{"compound": "Sn2Pb3Si3", "space_group": "#35", "method": "hybrid DFT (HSE06)", "lowest q = 0 optical phonon frequency ν_opt (minus sign if imaginary) [cm^-1]": 20.84}
{"compound": "InSn2Sb", "space_group": "#160", "method": "hybrid DFT (HSE06)", "atomic volume [Å³/atom]": 28.9}
{"compound": "MgCdZnS3", "space_group": "#44", "method": "DFT (r2SCAN)", "hole conductivity effective mass (directional harmonic mean) [m_e]": 0.545}
{"compound": "Cu2CdSnTeS3", "space_group": "#8", "method": "DFT (r2SCAN)", "formation energy from the elements [eV per atom]": -0.45}
{"compound": "Pb3Sn2SeTe4", "space_group": "#107", "system": "ε = +2.4% along [100], all other strain components zero", "method": "r²SCAN+rVV10", "E(ε) − E(0) [meV/atom]": 4.607, "tension-positive uniaxial stress [GPa]": 1.855}
{"compound": "BaReF6", "space_group": "R-3", "method": "DFT (r2SCAN)", "volumetric mass density [g/cm^3]": 3.934, "mean nearest-neighbour distance [Å]": 2.038, "cell parameter a [Å]": 6.374, "c lattice constant [Å]": 15.75, "mean bond length between the Ba site and its 6 nearest neighbours [Å]": 2.589}
{"compound": "Ag2CuAsTe4", "space_group": "#82", "system": "biaxial ε_∥ = +1%, (110) plane", "method": "DFT (PBEsol)", "remark": "without LO-TO splitting", "highest phonon wavenumber at q = 0 (without LO–TO splitting) [cm^-1]": 187}
{"compound": "BaCaNi2Ru2Ge4", "space_group": "#21", "method": "DFT (PBEsol)", "electronic DOS in a window of about ±0.4 eV centered on the Fermi energy [states/eV per atom]": 0.457, "Voigt–Reuss–Hill shear modulus [GPa]": 52.02, "aggregate Young's modulus Y (VRH) [GPa]": 130.0, "largest normal-mode wavenumber at the simulation cell's Brillouin-zone center [cm^-1]": 285.8, "CaNiRuGe2–BaNiRuGe2 mixing energy (I-4m2 endmembers as reference) [meV/atom]": 34.32, "Poisson's ratio (Voigt–Reuss–Hill average)": 0.249}
{"compound": "HgZn3Se2Te2", "space_group": "#8", "method": "DFT (r2SCAN)", "formation energy from the elements [eV per atom]": -0.55}
{"compound": "InGaAl2P4", "space_group": "#82", "method": "BLYP", "largest normal-mode wavenumber at the simulation cell's Brillouin-zone center [cm^-1]": 412.3, "InAlP2–GaAlP2 mixing energy (I-42d endmembers as reference) [meV/atom]": 8.163}
{"compound": "M-yttrium niobate", "method": "DFT (LDA)", "remark": "doubtful: it includes the strain energy of another functional's geometry", "formation energy from the elements [eV per atom]": -3.50}
{"compound": "BaSrTiS4", "space_group": "#11", "method": "mBJ", "calculated minimum direct energy gap [eV]": 2.757}
{"compound": "KClF6", "space_group": "#148", "system": "+2.25% [11-20] uniaxial strain", "method": "r²SCAN+D3(BJ)", "atomic volume [Å³/atom]": 13.9}
{"compound": "InScGe2O7", "space_group": "#5", "method": "DFT (LDA)", "remark": "doubtful: it includes the strain energy of another functional's geometry", "formation energy from the elements [eV per atom]": -2.38}
{"compound": "AgAuAl2O4", "space_group": "#187", "system": "ε = +3% along [0001], all other strain components zero", "method": "PBEsol+D3", "E(ε) − E(0) [meV/atom]": 14.93, "tension-positive uniaxial stress [GPa]": 13.97}
{"compound": "Cd7S4TeSe2", "space_group": "#8", "method": "Stillinger-Weber (force field)", "atomic volume [Å³/atom]": 26.8}
{"compound": "CsKRb2Ag4Te4", "space_group": "#107", "method": "DFT (PBEsol)", "formation energy from the elements [eV per atom]": -0.59}
{"compound": "wolframite-type MgWO4", "space_group": "P2/c", "system": "-1% biaxial strain in the (001) plane", "method": "DFT (PBEsol)", "remark": "without LO-TO splitting", "highest phonon wavenumber at q = 0 (without LO–TO splitting) [cm^-1]": 911, "lab value": "unstrained MgWO4 (wolframite, P2/c): highest zone-centre phonon = 916.8 cm⁻¹ (highest Raman-active mode (Ag); infrared modes not listed, Raman spectroscopy)"}
{"compound": "ScAlN2", "space_group": "#115", "system": "P = 3 GPa", "method": "GW (G0W0@PBE)", "calculated band-gap energy [eV]": 3.12}
{"compound": "fergusonite lutetium tantalate", "space_group": "#15", "system": "under biaxial strain of -2.4% in the (001) plane, other dimensions fixed", "method": "DFT (r2SCAN)", "remark": "without LO-TO splitting", "highest phonon wavenumber at q = 0 (without LO–TO splitting) [cm^-1]": 855}
{"compound": "CaMg3Se4", "space_group": "#8", "system": "-2.4% [010] uniaxial strain", "method": "DFT (r2SCAN)", "distance from Mg to its farthest first-shell neighbor [Å]": 2.660, "average strain perpendicular to the loading direction [%]": 0.830}
{"compound": "Rb2NaZnF6", "space_group": "#225", "method": "DFT (r2SCAN)", "atomic volume [Å³/atom]": 14.9}
{"compound": "Ba4AlGaTe8", "space_group": "#6", "method": "DFT (r2SCAN)", "electronic DOS in a window of about ±0.4 eV centered on the Fermi energy [states/eV per atom]": 0.082, "largest normal-mode wavenumber at the simulation cell's Brillouin-zone center [cm^-1]": 333.2, "Ba2AlTe4–Ba2GaTe4 mixing energy (P21/m endmembers as reference) [meV/atom]": 0.033}
{"compound": "wurtzite boron nitride", "system": "+1.2% [11-20] uniaxial strain", "method": "DFT (r2SCAN)", "cell parameter a [Å]": 2.551, "c lattice constant [Å]": 4.209, "volumetric mass density [g/cm^3]": 3.451, "mean nearest-neighbour distance [Å]": 1.562, "minimum first-shell distance around B [Å]": 1.562, "distance from B to its farthest first-shell neighbor [Å]": 1.577, "lab value": "unstrained BN (wurtzite (B4), P63mc): a = 2.55, c = 4.215 Å (X-ray powder diffraction); unstrained BN (wurtzite, P63mc): density = 3.48 g/cm³ (300 K)"}